NaBaHgSb (F-43m) was studied in HSE06 hybrid DFT, where its calculated largest spacing between adjacent energy levels near the Fermi level equals 1.227 eV and its calculated HOMO-LUMO gap equals 1.227 eV.
Within SOGGA, the (110) face of La-Y-Ag compound LaYAg2 (Fm-3m, no. 225) (thickness t = 10.4 Å) is found to have a density of electronic states g(E) within roughly 0.2 eV on either side of the Fermi level of 1.081 states/eV per atom.